Computed values

With r2SCAN+rVV10, we obtain for Sb_2 supported on Si(100)(2×1)-H, two H per dimer (one on each dimer atom) (remark: this method missed its lab check; reactions weren't searched for, so a lower one may exist) a relative energy of the surface-bond-cleaving geometry versus the lowest-lying intact geometry of -1.21 eV.

Calculations on the Nb_n cluster (n = 2) on a clean wurtzite ZnO(10-10) slab with r2SCAN+rVV10 (remark: this method missed its lab check; reactions weren't searched for, so a lower one may exist) yield a relative energy of the surface-bond-cleaving geometry versus the lowest-lying intact geometry of -3.03 eV.